Compound & Symmetry & System & lab value & Method & Remark & Result \\
\hline
cubic GeTe & Fm-3m & (311) surface, ending in half a plane of Te over Ge, from the bulk band edges & GeTe (R3m): electron affinity 4.2 eV (2e+20 carriers per cm³, from Al-Al2O3-GeTe junction, tunnelling) & r2SCAN+rVV10 & - & E$_{vac}$ − E$_{CBM}$ 4.31 eV \\
AlAgP$_{2}$S$_{6}$ & Fdd2, #43 & H$_\text{i}$ center & - & r2SCAN with HSE06 band edges & - & E(1+/1−) - E$_{VBM}$ 1.70 eV; E$_{CBM}$ - E(1+/1−) 1.47 eV \\
SrZr$_{0.5}$Sn$_{0.5}$O$_{3}$ & I4/mcm, #140 & random-alloy phase & - & r²SCAN & The cell didn't keep the structure that is given, since the atoms of one kind of site moved 0.34 Å together, so its values are those of a distorted form & formation energy -3.04 eV atom⁻¹ \\
PdSr$_{4}$ & I4/mmm, #139 & - & - & r2SCAN+rVV10 & - & exfoliation energy 64.5 meV/Å²; exfoliation energy 475 meV/atom; work function of the layer 2.55 eV; geometric thickness of one layer (without vdW radii) 5.95 Å; lattice strain on going from bulk to free-standing monolayer -2.7 % \\
T′-phase CuLa$_{2}$O$_{4}$ & - & (103) facet, terminated by a half-occupied layer of O, with O and La beneath & - & r²SCAN & - & position of filled surface states above the valence band edge 0.12 eV; tensile surface stress τ averaged over in-plane directions 0.9 N/m \\
ZrHfO$_{4}$ & Pc, #7 & Y$_\text{Zr}$–Y$_\text{Zr}$, alloy in an ordered configuration & - & HSE & the host may rearrange around Y_Zr–Y_Zr(+1); the host may rearrange around Y_Zr(+1) & binding energy E$_{b}$ (isolated defects minus complex) for Fermi level at the host's own trapped hole's level 0.82 eV \\
β-Ga$_{2}$O$_{3}$ & - & V$_\text{O}$–C$_\text{O}$ & - & HSE & C_O–v_O(+6) may not be converged; the host may rearrange around C_O–v_O(+6); C_O(+5) may not be converged & binding energy E$_{b}$ (isolated defects minus complex) for Fermi level at the host's own trapped hole's level -2.25 eV \\
cubic Sc$_{2}$O$_{3}$ & Ia-3, #206 & Cl$_\text{O}$ center & - & HSE & - & full width at half maximum of the emission band at 300 K for hole capture at charge 0 0.68 eV \\
ScGeO & P4/nmm, #129 & (001) facet, terminated by a half-occupied layer of Ge, with Sc beneath & - & r²SCAN & - & tensile surface stress τ averaged over in-plane directions -1.0 N/m \\
TaAlO$_{4}$ & C2/m, #12 & V$_\text{Al}$[0] center, Al-rich growth conditions & - & r²SCAN & - & defect formation energy (no ionic relaxation) 15.05 eV; variation of the total magnetic moment 1 μ_B \\
Co0.5Rh0.5Al & Pm-3m & random alloy & - & r²SCAN & - & average magnitude of the local Co spin moment (atomic spheres) 0.78 μ_B; average magnitude of the local Rh spin moment (atomic spheres) 0.06 μ_B \\
SnNa$_{2}$K$_{3}$P$_{3}$ & Cmce, #64 & Na$_\text{K}$ center, Wyckoff site 8f, x = 0, y = 0.24, z = 0.18 & - & r2SCAN+rVV10 with HSE06 band edges & - & number of unpaired electrons per defect of charge +1 1; number of unpaired electrons per defect of charge 0 0.00 \\
low quartz (SiO$_{2}$) & - & Zr$_\text{Si}$–As$_\text{Si}$ & - & r²SCAN & - & metastable E(1+/0) - E$_{VBM}$ 3.31 eV \\
MoO3 & Pna21 & (100) surface, ending in O over half a plane of O and Mo, from the bulk band edges & MoO3 (Pnma): electron affinity 6.4 eV & r²SCAN & - & E$_{vac}$ − E$_{CBM}$ 6.37 eV \\
PtP2O6 & Pmna & interstitial O & - & r2SCAN with HSE06 band edges & further charges may be stable & number of unpaired electrons per defect of charge 0 0.00; number of unpaired electrons per defect of charge -1 1; number of unpaired electrons per defect of charge -2 0.00 \\
ZnCd$_{3}$S$_{4}$ & P-43m, #215 & (110) facet, CdZnS$_{2}$-terminated, with S beneath, from the bulk band edges & - & r²SCAN & - & E$_{vac}$ − E$_{CBM}$ 4.62 eV \\
MnCa$_{2}$O$_{4}$ & I4/mmm, #139 & (101) facet, terminated by a half-occupied layer of O, with Ca beneath & - & r2SCAN+U & - & change in distance of the outermost O atoms from the slab midplane on relaxation 0.02 Å \\
ZnBa$_{2}$Si$_{2}$O$_{7}$ & C2/c, #15 & P$_\text{Si}$ center, defect formation energy minimized over growth conditions & - & r2SCAN with HSE06 band edges & - & ΔH$_{f}$ (E$_{F}$ = E$_{VBM}$ + E$_{g}$/2) 0.09 eV \\
CrYbO$_{3}$ & Pnma, #62 & (010) facet, YbO-terminated, with O beneath, from the bulk band edges & - & r²SCAN & - & valence band maximum below the vacuum level 2.99 eV \\
ordered Ba0.5Ca0.5Ga2O4 & Imm2 & (100) facet, O-terminated, with Ga2O2 beneath, from the bulk band edges & - & r²SCAN & - & valence band maximum below the vacuum level 7.04 eV \\
NbDyO$_{4}$ & I4$_{1}$/a, #88 & V$_\text{O}$ center, defect formation energy minimized over growth conditions & - & r2SCAN with HSE06 band edges & further charges may be stable & formation energy at the VBM for charge state +2 -5.52 eV; formation energy at the VBM for charge state +1 -2.29 eV; formation energy at the VBM for charge state 0 1.73 eV \\
Cu$_{4}$Zr$_{3}$Si$_{4}$ & Immm, #71 & (121) facet, Cu-terminated, with Si beneath & - & r²SCAN & - & γ$_{surf}$ 1.55 J m-2 \\
delta-GaSe & - & V$_\text{Se}$ center, Wyckoff 2b, x = 1/3, y = 2/3, z = 0.61, at the chemical potential limit most favourable to the defect & - & r2SCAN+rVV10 with HSE06 band edges & - & formation energy at the VBM for charge state 0 1.69 eV; formation energy at the VBM for charge state -1 2.73 eV; formation energy at the VBM for charge state -2 3.99 eV \\
monoclinic ZrO2 & P21/c & Ca on Zr's site next to Ca on Zr's site & - & HSE & the host may rearrange around Ca_Zr–Ca_Zr(-1); the host may rearrange around Ca_Zr–Ca_Zr(-2) & E(1−/2−) - E$_{VBM}$ 1.17 eV; E$_{CBM}$ - E(1−/2−) 4.04 eV \\